Relaxed structures from a DFT study of Re on Ga's site in GaAl7N8 (Cm)

They can include metastable forms and reference structures, such as a clean host or a free molecule. Learned potentials proposed many of the starting structures, and made any amorphous part.

A periodic cell (Al28Ga3N32Re, charge -4, net moment 2 μB), relaxed in HSE06 with forces of up to 0.18 eV/Å left:
64
Lattice="-5.0094 -6.2314 -5.3961 5.0094 -6.2314 5.3961 -5.0098 -6.2314 5.3975" pbc="T T T"
Al -4.999 -7.752 -2.756
Al -7.52 -9.385 -1.811
N -4.395 -9.326 -1.831
Al -2.511 -9.339 -1.817
N -4.421 -6.241 -1.752
Al -2.519 -6.239 -1.79
Al -2.509 -3.14 -1.816
N -6.723 -12.473 0.014
Al -0.043 -9.543 -0.032
N -6.938 -9.372 -0.038
Ga -5.004 -9.312 0.019
N -1.962 -9.287 -0.002
N -1.979 -6.238 0.013
Ga -0.024 -6.245 -0.01
N -1.956 -3.187 0
Al -0.035 -2.959 -0.028
N 0.576 -7.873 0.84
N 0.576 -4.617 0.84
Al -7.433 -10.953 0.893
Al -2.467 -10.879 0.898
Al -2.548 -7.777 0.942
Al -2.549 -4.701 0.943
N -4.404 -10.858 0.965
N 0.767 -10.855 0.98
N -4.439 -7.744 0.989
N 0.754 -1.629 0.975
Al 0.011 -10.962 2.639
Al 0.05 -7.832 2.648
Al 0.05 -4.652 2.649
Al -4.998 -14.056 2.717
N -1.904 -14.053 2.724
N -6.883 -14.006 2.729
N -6.878 -10.936 2.732
Al -4.994 -10.889 2.715
N -1.904 -10.89 2.726
N -1.832 -7.826 2.68
N -1.832 -4.654 2.681
Al -5.071 -7.7 2.906
N -4.381 -12.473 3.546
N -4.117 -6.242 3.498
N 0.593 -6.242 3.47
Al 2.587 -6.239 3.537
N -4.399 -15.591 3.596
Al -2.487 -12.472 3.568
N -4.401 -9.351 3.597
N 0.616 -9.387 3.567
Al -2.51 -9.326 3.583
Al -2.326 -6.24 3.622
Re 4.501 -6.229 5.27
N -1.936 -12.473 5.377
Ga 0 -9.403 5.415
N -1.934 -9.34 5.357
Al 0.308 -6.242 5.384
N 2.445 -6.249 5.399
Al -0.02 -12.472 5.452
Al -2.55 -14.071 6.236
Al -2.55 -10.876 6.234
Al -2.433 -7.758 6.287
Al 2.528 -7.84 6.302
N 0.57 -10.968 6.386
N 0.598 -7.858 6.363
N -1.98 -14.094 7.994
N -1.986 -10.848 7.992
Al -0.068 -11.014 8.315

A periodic cell (Al28Ga3N32Re, net moment 2 μB), relaxed in HSE06 with forces of up to 0.14 eV/Å left:
64
Lattice="-5.0094 -6.2314 -5.3961 5.0094 -6.2314 5.3961 -5.0098 -6.2314 5.3975" pbc="T T T"
Al -5.025 -7.788 -2.657
N -4.38 -9.354 -1.831
Al -2.487 -9.344 -1.805
N -4.411 -6.23 -1.785
Al -2.508 -6.23 -1.807
Al -2.487 -3.116 -1.805
N -6.962 -9.35 -0.011
Ga -5.008 -9.369 -0.012
N -1.902 -9.354 -0.008
Al -0.006 -9.361 0.003
Al -5.001 -6.23 0.005
N -1.961 -6.23 -0.002
Ga -0.01 -6.23 -0.007
N -1.902 -3.105 -0.008
Al -0.006 -3.099 0.003
N -4.387 -10.953 0.915
Al -7.518 -10.875 0.931
Al -2.465 -10.92 0.89
N -4.394 -7.782 0.887
Al -2.5 -7.803 0.886
N 0.615 -7.818 0.9
Al -2.5 -4.656 0.886
N 0.615 -4.642 0.9
N 0.622 -10.826 1.014
N 0.622 -1.634 1.014
Al -5.036 -7.837 2.641
N -6.887 -14.013 2.707
Al -4.99 -14.011 2.701
N -1.91 -14.021 2.706
N -6.888 -10.909 2.707
Al -4.99 -10.912 2.701
N -1.91 -10.901 2.706
Al -0.016 -10.903 2.74
N -1.875 -7.807 2.674
Al 0.024 -7.798 2.682
N -1.875 -4.652 2.674
Al 0.024 -4.661 2.682
N -4.339 -6.23 3.326
Al -2.425 -6.23 3.506
N -4.413 -15.582 3.592
Al -2.511 -15.582 3.584
N -4.381 -12.461 3.563
Al -2.489 -12.461 3.596
N -4.413 -9.341 3.592
Al -2.511 -9.34 3.584
N 0.629 -9.337 3.566
N 0.586 -6.23 3.594
Al 2.512 -6.23 3.588
Re -4.743 -6.23 5.202
N -1.898 -12.461 5.394
N -1.953 -9.341 5.386
Ga 0.001 -9.322 5.384
N -2.013 -6.23 5.375
Al -0.021 -6.23 5.39
N 3.13 -6.229 5.368
Al -2.506 -14.015 6.28
Al -2.506 -10.908 6.28
N 0.615 -10.909 6.283
Al -2.508 -7.816 6.327
Al 2.545 -7.771 6.286
N 0.622 -7.738 6.311
Al -0.027 -10.855 8.037
N -1.914 -14.022 8.075
N -1.914 -10.9 8.075

A periodic cell (Al28Ga3N32Re), relaxed in HSE06 with forces of up to 0.40 eV/Å left:
64
Lattice="-5.0094 -6.2314 -5.3961 5.0094 -6.2314 5.3961 -5.0098 -6.2314 5.3975" pbc="T T T"
Al -5.041 -7.808 -2.671
N -4.385 -9.352 -1.839
Al -2.493 -9.342 -1.812
N -4.423 -6.23 -1.819
Al -2.513 -6.23 -1.823
Al -2.493 -3.117 -1.812
Ga -5.002 -9.361 -0.014
N -6.95 -9.341 -0.017
N -1.918 -9.34 -0.011
Al -0.03 -9.305 -0.014
Al -5.005 -6.23 -0.006
N -1.966 -6.23 -0.016
Al -0.03 -3.154 -0.014
N -1.918 -3.119 -0.012
Al -7.508 -10.867 0.919
N -4.383 -10.946 0.908
Al -2.457 -10.931 0.878
N -4.4 -7.769 0.893
Al -2.509 -7.791 0.892
N 0.613 -7.801 0.901
Al -2.509 -4.668 0.892
N 0.613 -4.659 0.901
N 0.627 -10.751 0.976
N 0.626 -1.709 0.976
N -6.891 -14.014 2.698
Al -4.99 -14.015 2.689
N -1.916 -14.027 2.699
N -6.891 -10.908 2.698
Al -4.99 -10.907 2.689
N -1.916 -10.895 2.699
Al -0.031 -10.883 2.725
Al -5.04 -7.804 2.655
N -1.882 -7.8 2.682
Al 0.018 -7.787 2.687
N -1.883 -4.659 2.682
Al 0.018 -4.673 2.688
N -4.365 -6.23 3.411
Al -2.482 -6.23 3.532
N -4.424 -15.587 3.587
Al -2.518 -15.585 3.583
N -4.385 -12.461 3.552
Al -2.492 -12.461 3.587
N -4.424 -9.335 3.587
Al -2.518 -9.337 3.583
N 0.625 -9.339 3.557
N 0.603 -6.23 3.594
Al 2.54 -6.23 3.611
Ga -5.025 -12.461 5.379
N -1.899 -12.461 5.385
N -1.941 -9.35 5.379
Ga 0.007 -9.33 5.382
Re -4.582 -6.23 5.394
N -1.992 -6.23 5.384
Al -0.01 -6.23 5.385
N 3.188 -6.23 5.382
Al -2.504 -14.012 6.283
Al -2.504 -10.91 6.283
N 0.609 -10.922 6.289
Al -2.499 -7.824 6.315
Al 2.552 -7.76 6.275
N 0.627 -7.745 6.304
N -1.917 -14.023 8.08
N -1.917 -10.9 8.08
Al -0.031 -10.887 8.051

A periodic cell (Al28Ga3N32Re, charge -3, net moment 3 μB), relaxed in HSE06:
64
Lattice="-5.0094 -6.2314 -5.3961 5.0094 -6.2314 5.3961 -5.0098 -6.2314 5.3975" pbc="T T T"
Al -5.003 -7.745 -2.742
N -4.398 -9.334 -1.838
Al -2.506 -9.333 -1.807
N -4.415 -6.231 -1.752
Al -2.512 -6.228 -1.789
Al -2.501 -3.121 -1.803
Re -0.451 -12.424 -0.017
Al -0.037 -9.533 -0.008
N -6.937 -9.355 -0.016
Ga -4.998 -9.331 0.006
N -1.952 -9.279 -0.004
N -1.968 -6.224 0.016
Ga -0.014 -6.238 0.002
N -1.935 -3.159 0.002
Al -0.017 -2.967 0
Al -7.424 -10.941 0.911
Al -2.433 -10.898 0.875
N 0.582 -7.864 0.865
Al -2.536 -7.772 0.922
N -4.426 -7.747 0.947
Al -2.535 -4.677 0.924
N 0.586 -4.611 0.867
N -4.394 -10.868 0.966
N 0.78 -10.85 1.01
N 0.758 -1.612 0.991
N -6.876 -14.002 2.734
Al -4.99 -14.035 2.725
N -1.908 -14.038 2.732
N -6.867 -10.916 2.741
Al -4.983 -10.888 2.722
N -1.91 -10.881 2.735
Al 0.007 -10.944 2.662
N -1.892 -7.805 2.693
Al -0.007 -7.824 2.651
N -1.893 -4.653 2.694
Al -0.008 -4.639 2.653
Al -5.024 -7.752 2.775
N -4.28 -6.236 3.49
N 0.531 -6.231 3.461
Al 2.44 -6.23 3.486
N -4.408 -15.585 3.605
Al -2.518 -15.59 3.601
N -4.376 -12.462 3.565
Al -2.484 -12.46 3.585
N 0.615 -9.356 3.566
N -4.411 -9.334 3.607
Al -2.518 -9.33 3.599
Al -2.437 -6.23 3.627
N 2.471 -6.239 5.297
N -1.929 -12.463 5.399
Al -0.015 -12.46 5.432
Ga 0.004 -9.36 5.406
N -1.934 -9.336 5.381
N -1.754 -6.231 5.396
Al 0.257 -6.231 5.382
Al -2.539 -14.054 6.263
Al -2.535 -10.875 6.262
N 0.584 -10.942 6.348
Al 2.559 -7.792 6.283
Al -2.43 -7.749 6.302
N 0.609 -7.825 6.366
N -1.934 -14.04 8.043
N -1.939 -10.881 8.042
Al -0.019 -10.942 8.188

A periodic cell (Al28Ga3N32Re, charge -1, net moment 1 μB), relaxed in HSE06:
64
Lattice="-5.0094 -6.2314 -5.3961 5.0094 -6.2314 5.3961 -5.0098 -6.2314 5.3975" pbc="T T T"
Al -5.03 -7.797 -2.664
N -4.385 -9.361 -1.821
Al -2.495 -9.34 -1.811
N -4.418 -6.23 -1.791
Al -2.516 -6.23 -1.817
Al -2.495 -3.12 -1.811
N -6.959 -9.35 -0.011
Ga -5.01 -9.376 -0.009
N -1.912 -9.343 -0.012
Al -0.015 -9.336 -0.003
Al -5.001 -6.23 0.007
N -1.971 -6.23 -0.007
Ga -0.02 -6.23 -0.012
N -1.912 -3.117 -0.012
Al -0.015 -3.123 -0.003
N -4.375 -10.953 0.913
Al -7.55 -10.885 0.919
Al -2.442 -10.936 0.881
N -4.403 -7.788 0.883
Al -2.512 -7.799 0.894
N 0.61 -7.799 0.898
Al -2.512 -4.66 0.894
N 0.609 -4.661 0.898
N 0.622 -10.722 1.038
N 0.622 -1.738 1.038
N -6.89 -14.009 2.7
Al -4.992 -14.009 2.69
N -1.916 -14.024 2.711
N -6.89 -10.913 2.699
Al -4.992 -10.913 2.69
N -1.916 -10.898 2.711
Al -0.02 -10.894 2.732
Al -5.039 -7.812 2.651
N -1.873 -7.805 2.677
Al 0.023 -7.792 2.685
N -1.873 -4.654 2.677
Al 0.023 -4.667 2.686
N -4.344 -6.23 3.275
Al -2.489 -6.23 3.519
N -4.422 -15.577 3.585
Al -2.517 -15.591 3.587
N -4.385 -12.461 3.561
Al -2.492 -12.461 3.594
N -4.421 -9.345 3.585
Al -2.517 -9.332 3.587
N 0.624 -9.33 3.575
N 0.606 -6.23 3.59
Al 2.544 -6.23 3.609
Re -4.569 -6.23 5.284
N -1.899 -12.461 5.394
N -1.95 -9.34 5.385
Ga -0.001 -9.315 5.387
N -1.972 -6.23 5.373
Al -0.014 -6.23 5.384
N 3.17 -6.23 5.37
Al -2.511 -14.019 6.281
Al -2.512 -10.903 6.281
N 0.606 -10.903 6.279
Al -2.54 -7.806 6.315
Al 2.568 -7.755 6.277
N 0.634 -7.738 6.309
Al -0.03 -10.879 8.047
N -1.921 -14.028 8.073
N -1.921 -10.895 8.073

A periodic cell (Al28Ga3N32Re, charge -1, net moment 3 μB), relaxed in HSE06 with forces of up to 0.14 eV/Å left:
64
Lattice="-5.0094 -6.2314 -5.3961 5.0094 -6.2314 5.3961 -5.0098 -6.2314 5.3975" pbc="T T T"
Al -5.014 -7.794 -2.661
N -4.377 -9.361 -1.82
Al -7.516 -9.349 -1.815
Al -2.486 -9.347 -1.804
N -4.412 -6.23 -1.78
Al -2.511 -6.23 -1.806
Al -2.487 -3.112 -1.804
N -6.959 -9.351 -0.015
Ga -5.01 -9.367 -0.006
N -1.906 -9.348 -0.007
Al -4.998 -6.23 0.017
N -1.964 -6.23 -0.002
Ga -0.008 -6.23 -0.01
N -1.906 -3.112 -0.007
Al -7.526 -10.881 0.922
N -4.395 -10.95 0.917
Al -2.475 -10.911 0.89
N -4.399 -7.788 0.89
Al -2.505 -7.802 0.893
N 0.615 -7.815 0.888
Al -2.505 -4.658 0.893
N 0.615 -4.645 0.888
N 0.645 -10.773 1.04
N 0.645 -1.687 1.039
N -6.888 -14.012 2.709
Al -4.992 -14.01 2.698
N -1.903 -14.021 2.704
N -6.888 -10.91 2.709
Al -4.992 -10.913 2.698
N -1.903 -10.902 2.704
Al -0.005 -10.897 2.736
Al -5.019 -7.818 2.683
N -1.864 -7.811 2.675
Al 0.029 -7.802 2.672
Al 0.028 -4.658 2.671
N -1.864 -4.649 2.675
N -4.292 -6.23 3.267
Al -2.434 -6.23 3.513
N -4.4 -15.56 3.579
N -4.379 -12.461 3.557
Al -2.484 -12.461 3.592
N -4.4 -9.362 3.579
Al -2.507 -9.341 3.581
N 0.632 -9.33 3.576
N 0.583 -6.23 3.582
Al 2.51 -6.229 3.591
Re -4.845 -6.229 5.199
Al -5.008 -15.62 5.387
N -1.898 -12.461 5.392
Al -5.009 -9.302 5.387
N -1.949 -9.34 5.381
Ga -0.001 -9.325 5.391
N -1.983 -6.23 5.376
Al -0.012 -6.23 5.386
N 3.044 -6.229 5.384
Al -2.507 -14.019 6.279
Al -2.507 -10.903 6.279
N 0.61 -10.904 6.287
Al -2.517 -7.81 6.318
Al 2.534 -7.779 6.286
N 0.615 -7.741 6.313
N -1.916 -14.022 8.072
N -1.916 -10.9 8.072
Al -0.01 -10.873 8.08

A periodic cell (Al28Ga3N32Re, charge +1, net moment 3 μB), relaxed in HSE06 with forces of up to 0.17 eV/Å left:
64
Lattice="-5.0094 -6.2314 -5.3961 5.0094 -6.2314 5.3961 -5.0098 -6.2314 5.3975" pbc="T T T"
Al -5.019 -7.784 -2.646
N -4.383 -9.352 -1.832
Al -2.488 -9.346 -1.799
N -4.406 -6.23 -1.786
Al -2.502 -6.23 -1.795
Al -2.488 -3.113 -1.799
Ga -5.009 -9.356 -0.008
N -1.898 -9.356 0.002
N -6.963 -9.348 -0.002
Al -5.001 -6.23 0.008
N -1.954 -6.23 0.004
Ga -0.005 -6.23 0.001
N -1.898 -3.103 0.002
Al -7.47 -10.881 0.935
N -4.395 -10.948 0.919
Al -2.499 -10.89 0.915
N -4.391 -7.772 0.901
Al -2.498 -7.795 0.897
N 0.617 -7.819 0.918
Al -2.498 -4.664 0.897
N 0.617 -4.641 0.918
N 0.631 -10.857 0.981
N 0.631 -1.603 0.981
N -6.893 -14.016 2.715
Al -4.993 -14.012 2.71
N -1.903 -14.022 2.703
N -6.892 -10.907 2.715
Al -4.993 -10.911 2.71
N -1.902 -10.9 2.703
Al -5.029 -7.826 2.652
N -1.895 -7.798 2.692
Al 0.007 -7.795 2.695
N -1.895 -4.662 2.692
Al 0.007 -4.665 2.695
Al -0.009 -10.907 2.75
N -4.394 -6.23 3.45
Al -2.452 -6.23 3.542
Al 2.483 -6.23 3.55
N -4.414 -15.586 3.6
Al -2.509 -15.58 3.592
N -4.379 -12.461 3.568
Al -2.487 -12.461 3.602
N -4.414 -9.337 3.6
Al -2.51 -9.342 3.592
N 0.626 -9.339 3.565
N 0.582 -6.23 3.599
Re -4.916 -6.23 5.347
Al -5.012 -15.556 5.394
N -1.898 -12.461 5.398
Al -5.012 -9.366 5.393
N -1.954 -9.343 5.394
Ga 0.001 -9.335 5.389
N -1.981 -6.229 5.389
Al -0.018 -6.23 5.394
N 3.109 -6.229 5.362
Al -2.501 -14.013 6.29
Al -2.501 -10.91 6.289
N 0.619 -10.92 6.297
Al -2.46 -7.81 6.331
Al 2.51 -7.8 6.311
N 0.614 -7.743 6.315
Al -0.02 -10.865 8.048
N -1.909 -14.02 8.087
N -1.908 -10.902 8.087

A periodic cell (Al28Ga3N32Re, charge +1, net moment 1 μB), relaxed in HSE06 with forces of up to 0.22 eV/Å left:
64
Lattice="-5.0094 -6.2314 -5.3961 5.0094 -6.2314 5.3961 -5.0098 -6.2314 5.3975" pbc="T T T"
Al -5.042 -7.798 -2.649
N -4.384 -9.346 -1.836
Al -2.491 -9.345 -1.799
N -4.422 -6.23 -1.799
Al -2.512 -6.23 -1.802
Al -2.491 -3.114 -1.799
Al -5.027 -12.461 0.003
Ga -5.003 -9.357 -0.008
N -6.955 -9.343 -0.005
N -1.909 -9.345 0.001
Al -0.021 -9.312 -0.003
Al -5.007 -6.23 0.005
N -1.96 -6.23 -0.001
Ga -0.012 -6.23 -0.002
N -1.909 -3.114 0.001
Al -0.021 -3.147 -0.003
Al -7.485 -10.865 0.935
N -4.394 -10.946 0.919
Al -2.481 -10.906 0.899
N -4.395 -7.766 0.906
Al -2.501 -7.792 0.899
N 0.615 -7.812 0.914
Al -2.501 -4.668 0.898
N 0.614 -4.647 0.914
N 0.617 -10.828 0.967
N 0.617 -1.631 0.967
Al -5.042 -7.84 2.649
N -6.896 -14.016 2.712
Al -4.995 -14.011 2.707
N -1.917 -14.023 2.708
N -6.896 -10.906 2.712
Al -4.995 -10.912 2.707
N -1.917 -10.899 2.708
Al -0.033 -10.893 2.748
N -1.888 -7.8 2.694
Al 0.017 -7.794 2.694
N -1.888 -4.66 2.694
Al 0.017 -4.665 2.694
N -4.378 -6.23 3.462
Al -2.427 -6.23 3.538
N -4.421 -15.585 3.601
Al -2.515 -15.579 3.593
N -4.387 -12.461 3.568
Al -2.495 -12.461 3.604
N -4.421 -9.338 3.601
Al -2.515 -9.343 3.593
N 0.625 -9.345 3.561
N 0.588 -6.23 3.605
Al 2.506 -6.23 3.6
Re -4.756 -6.23 5.33
N -1.9 -12.461 5.4
N -1.946 -9.348 5.391
Ga 0.007 -9.334 5.388
N -2.003 -6.23 5.395
N 3.159 -6.23 5.394
Al -2.504 -14.012 6.292
Al -2.504 -10.911 6.292
N 0.614 -10.925 6.302
Al -2.475 -7.826 6.331
Al 2.528 -7.784 6.295
N 0.615 -7.745 6.316
Al -0.032 -10.851 8.045
N -1.912 -14.017 8.092
N -1.912 -10.906 8.092

A periodic cell (Al28Ga3N32Re, charge +4), relaxed in DD-RSH-CAM with forces of up to 0.45 eV/Å left:
64
Lattice="-5.0094 -6.2314 -5.3961 5.0094 -6.2314 5.3961 -5.0098 -6.2314 5.3975" pbc="T T T"
Al -5.045 -7.785 -2.584
N -4.387 -9.34 -1.851
Al -7.523 -9.358 -1.793
Al -2.502 -9.338 -1.811
N -4.417 -6.229 -1.796
Al -2.506 -6.23 -1.796
Al -2.502 -3.121 -1.811
N -6.894 -12.461 0.003
N -6.965 -9.354 -0.001
Ga -5.002 -9.34 -0.015
N -1.904 -9.338 -0.003
N -1.948 -6.23 -0.007
Ga -0.004 -6.229 0.003
N -1.904 -3.122 -0.003
N 0.573 -10.974 0.854
Al -7.365 -10.9 0.911
N -4.384 -10.935 0.913
N -4.396 -7.754 0.926
Al -2.505 -7.763 0.903
N 0.617 -7.828 0.923
Al -2.505 -4.697 0.903
N 0.617 -4.631 0.923
N 0.574 -1.489 0.857
Al -2.535 -10.789 0.967
Al -5.047 -7.887 2.641
N -6.91 -14.015 2.698
Al -4.999 -13.991 2.704
N -1.898 -14.026 2.705
N -6.91 -10.907 2.698
Al -4.999 -10.931 2.704
N -1.898 -10.896 2.704
N -1.908 -7.79 2.702
Al 0.003 -7.804 2.689
N -1.908 -4.67 2.702
Al 0.003 -4.655 2.689
Al -0.035 -10.906 2.812
N 0.622 -9.351 3.545
Al 2.458 -6.23 3.457
N -4.419 -15.571 3.591
N -4.388 -12.461 3.569
Al -2.508 -12.461 3.609
N -4.418 -9.352 3.591
Al -2.514 -9.333 3.604
Al -2.338 -6.23 3.587
N 0.597 -6.229 3.588
N -4.428 -6.229 3.683
Al -5.044 -15.474 5.341
Al -5.044 -9.448 5.34
N -1.905 -12.461 5.398
Al -0.004 -12.461 5.418
Ga 0.008 -9.35 5.381
N -1.955 -9.337 5.396
Re -4.979 -6.237 5.399
Al 0.049 -6.23 5.39
N 3.24 -6.229 5.391
Al -2.505 -14.018 6.28
Al -2.505 -10.904 6.28
N 0.613 -10.936 6.322
Al -2.356 -7.791 6.308
N 0.626 -7.755 6.309
Al 2.475 -7.902 6.363
Al -0.037 -10.804 8.036
N -1.899 -14.019 8.093
N -1.899 -10.902 8.094

A periodic cell (Al28Ga3N32Re, charge +3, net moment 1 μB), relaxed in DD-RSH-CAM with forces of up to 0.18 eV/Å left:
64
Lattice="-5.0094 -6.2314 -5.3961 5.0094 -6.2314 5.3961 -5.0098 -6.2314 5.3975" pbc="T T T"
Al -5.032 -7.793 -2.608
Al -7.521 -9.355 -1.799
N -4.383 -9.345 -1.848
Al -2.494 -9.344 -1.807
N -4.412 -6.23 -1.808
Al -2.502 -6.23 -1.799
Al -2.494 -3.116 -1.807
Re -9.961 -12.461 0.019
N -6.934 -12.461 0.008
N -1.818 -12.461 0.006
N -6.967 -9.348 0.001
Ga -5.003 -9.342 -0.009
N -1.911 -9.341 -0.002
N -1.953 -6.23 -0.007
Ga -0.004 -6.23 -0.003
N -1.911 -3.118 -0.002
Al -7.404 -10.89 0.915
N -4.386 -10.941 0.91
N 0.572 -10.9 0.857
N -4.395 -7.751 0.923
Al -2.502 -7.773 0.903
N 0.617 -7.821 0.923
Al -2.502 -4.687 0.903
N 0.617 -4.638 0.923
N 0.572 -1.559 0.857
Al -2.521 -10.829 0.952
N -6.91 -14.017 2.698
Al -5 -14 2.698
N -1.893 -14.026 2.705
N -6.91 -10.906 2.698
Al -5 -10.922 2.698
N -1.893 -10.896 2.705
Al -5.035 -7.853 2.656
N -1.901 -7.79 2.7
Al 0.005 -7.794 2.694
N -1.901 -4.669 2.7
Al 0.005 -4.666 2.694
Al -0.023 -10.898 2.789
N 0.626 -9.346 3.548
Al 2.481 -6.23 3.517
N -4.417 -15.572 3.586
N -4.386 -12.461 3.559
Al -2.499 -12.461 3.606
N -4.417 -9.35 3.586
Al -2.512 -9.335 3.597
N -4.377 -6.23 3.637
Al -2.388 -6.23 3.579
N 0.601 -6.23 3.6
Al -5.043 -15.484 5.345
Al -5.043 -9.438 5.345
N -1.903 -12.461 5.396
Al -0.003 -12.461 5.406
N -1.958 -9.343 5.397
Ga 0.007 -9.349 5.387
Al 0.018 -6.23 5.392
Al -2.502 -14.011 6.29
Al -2.502 -10.911 6.29
N 0.615 -10.94 6.319
Al 2.488 -7.862 6.348
Al -2.394 -7.801 6.311
N 0.623 -7.75 6.306
N -1.897 -14.015 8.098
N -1.897 -10.907 8.098
Al -0.026 -10.838 8.052

A periodic cell (Al28Ga3N32Re, charge +2, net moment 2 μB), relaxed in DD-RSH-CAM:
64
Lattice="-5.0094 -6.2314 -5.3961 5.0094 -6.2314 5.3961 -5.0098 -6.2314 5.3975" pbc="T T T"
Al -5.029 -7.798 -2.633
N -4.381 -9.348 -1.843
Al -2.489 -9.344 -1.804
N -4.416 -6.23 -1.808
Al -2.505 -6.23 -1.802
Al -2.489 -3.115 -1.804
N -6.964 -12.461 0.003
Al -5.008 -12.461 0.001
N -6.962 -9.343 -0.003
Ga -5.004 -9.345 -0.008
N -1.905 -9.345 0
Al -5.007 -6.23 0.003
N -1.954 -6.23 -0.005
Ga -0.004 -6.23 -0.004
N -1.905 -3.115 0
Al -7.443 -10.88 0.919
N -4.391 -10.941 0.913
Al -2.509 -10.865 0.926
N 0.607 -10.874 0.915
N -4.393 -7.755 0.916
Al -2.501 -7.781 0.9
N 0.617 -7.818 0.924
Al -2.501 -4.678 0.9
N 0.617 -4.641 0.924
N 0.606 -1.586 0.915
N -6.905 -14.017 2.702
Al -4.998 -14.005 2.701
N -1.901 -14.025 2.702
N -6.905 -10.905 2.702
Al -4.999 -10.917 2.701
N -1.9 -10.898 2.702
Al -5.03 -7.839 2.657
N -1.898 -7.792 2.697
Al 0.008 -7.792 2.697
N -1.898 -4.668 2.697
Al 0.007 -4.668 2.698
Al -0.02 -10.893 2.763
Al 2.489 -6.23 3.55
N -4.418 -15.577 3.594
Al -2.512 -15.582 3.594
N -4.384 -12.461 3.56
Al -2.495 -12.461 3.601
N -4.418 -9.345 3.594
Al -2.512 -9.34 3.594
N 0.628 -9.342 3.553
N -4.392 -6.23 3.562
Al -2.42 -6.23 3.566
N 0.596 -6.23 3.604
Al -5.029 -15.513 5.371
N -1.901 -12.461 5.396
Al -5.029 -9.409 5.371
N -1.953 -9.348 5.393
Ga 0.005 -9.345 5.388
Re -4.915 -6.23 5.393
N 3.148 -6.23 5.396
Al -2.501 -14.01 6.292
Al -2.501 -10.912 6.292
N 0.616 -10.936 6.312
Al -2.434 -7.811 6.315
Al 2.5 -7.826 6.322
N 0.618 -7.75 6.309
N -1.9 -14.016 8.095
N -1.9 -10.907 8.095
Al -0.021 -10.852 8.054

A periodic cell (Al28Ga3N32Re, charge +1, net moment 1 μB), relaxed in DD-RSH-CAM:
64
Lattice="-5.0094 -6.2314 -5.3961 5.0094 -6.2314 5.3961 -5.0098 -6.2314 5.3975" pbc="T T T"
Al -5.033 -7.808 -2.652
N -4.382 -9.352 -1.839
Al -2.49 -9.348 -1.802
N -4.419 -6.23 -1.82
Al -2.509 -6.23 -1.808
Al -2.49 -3.111 -1.802
N -7.014 -12.461 0.004
N -1.858 -12.461 0.002
N -6.957 -9.336 -0.006
Ga -5.002 -9.347 -0.006
N -1.916 -9.344 0.001
Al -0.028 -9.28 -0.024
Al -5.005 -6.23 -0.001
N -1.962 -6.23 -0.007
Ga -0.009 -6.23 -0.008
Al -0.028 -3.178 -0.023
N -1.916 -3.115 0.001
Re -9.78 -12.457 0.065
Al -7.466 -10.861 0.927
N -4.396 -10.943 0.912
Al -2.49 -10.907 0.906
N 0.62 -10.794 0.939
N -4.396 -7.757 0.911
Al -2.506 -7.787 0.901
N 0.615 -7.807 0.919
Al -2.506 -4.672 0.901
N 0.615 -4.653 0.919
N 0.62 -1.664 0.937
N -6.901 -14.018 2.705
Al -4.996 -14.012 2.697
N -1.906 -14.028 2.703
N -6.901 -10.904 2.705
Al -4.996 -10.911 2.698
N -1.906 -10.895 2.703
Al -0.024 -10.883 2.748
Al -5.032 -7.805 2.67
N -1.891 -7.795 2.694
Al 0.011 -7.786 2.698
N -1.891 -4.665 2.694
Al 0.011 -4.674 2.698
N -4.379 -6.231 3.507
Al -2.468 -6.23 3.547
N -4.422 -15.581 3.591
Al -2.516 -15.584 3.591
N -4.384 -12.461 3.556
Al -2.492 -12.461 3.595
N -4.422 -9.341 3.591
Al -2.516 -9.338 3.591
N 0.627 -9.338 3.558
N 0.596 -6.23 3.606
Al 2.519 -6.229 3.597
N -1.9 -12.461 5.391
N -1.948 -9.355 5.39
Ga 0.008 -9.344 5.391
Al -0.01 -6.23 5.395
Al -2.502 -14.007 6.294
Al -2.502 -10.916 6.294
N 0.613 -10.935 6.307
Al -2.459 -7.83 6.323
Al 2.52 -7.783 6.303
N 0.613 -7.748 6.309
N -1.909 -14.017 8.093
N -1.908 -10.906 8.093
Al -0.022 -10.888 8.066

A periodic cell (Al28Ga3N32Re), relaxed in DD-RSH-CAM with forces of up to 0.13 eV/Å left:
64
Lattice="-5.0094 -6.2314 -5.3961 5.0094 -6.2314 5.3961 -5.0098 -6.2314 5.3975" pbc="T T T"
Al -5.035 -7.812 -2.673
N -4.379 -9.356 -1.84
Al -2.489 -9.346 -1.811
N -4.422 -6.23 -1.826
Al -2.512 -6.23 -1.821
Al -2.488 -3.114 -1.811
Ga -5.001 -9.357 -0.015
N -6.953 -9.338 -0.017
N -1.914 -9.342 -0.01
Al -0.023 -9.307 -0.011
Al -5.003 -6.23 -0.014
N -1.966 -6.23 -0.015
Al -0.023 -3.153 -0.012
N -1.914 -3.117 -0.01
Al -7.506 -10.863 0.92
N -4.389 -10.944 0.909
Al -2.466 -10.927 0.882
N -4.397 -7.764 0.892
Al -2.507 -7.792 0.891
N 0.614 -7.802 0.905
Al -2.507 -4.668 0.891
N 0.614 -4.658 0.905
N 0.634 -10.756 0.977
N 0.633 -1.704 0.977
N -6.892 -14.016 2.699
Al -4.992 -14.014 2.69
N -1.913 -14.028 2.7
N -6.892 -10.907 2.699
Al -4.992 -10.909 2.69
N -1.913 -10.895 2.7
Al -0.025 -10.878 2.723
Al -5.034 -7.804 2.653
N -1.882 -7.798 2.681
Al 0.018 -7.788 2.688
N -1.882 -4.661 2.681
Al 0.018 -4.672 2.688
N -4.358 -6.229 3.408
Al -2.477 -6.23 3.532
N -4.422 -15.586 3.587
Al -2.516 -15.587 3.583
N -4.383 -12.462 3.551
Al -2.491 -12.461 3.585
N -4.422 -9.336 3.586
Al -2.515 -9.336 3.583
N 0.63 -9.335 3.556
N 0.599 -6.23 3.596
Al 2.533 -6.229 3.61
Ga -5.022 -12.461 5.38
N -1.898 -12.461 5.385
N -1.943 -9.352 5.379
Ga 0.008 -9.334 5.381
Re -4.632 -6.231 5.379
N -1.998 -6.23 5.387
Al -0.013 -6.23 5.39
N 3.154 -6.23 5.385
Al -2.505 -14.011 6.283
Al -2.505 -10.911 6.282
N 0.612 -10.927 6.288
Al -2.497 -7.828 6.316
Al 2.544 -7.764 6.279
N 0.621 -7.747 6.305
Al -0.025 -10.887 8.049
N -1.912 -14.019 8.078
N -1.912 -10.903 8.078
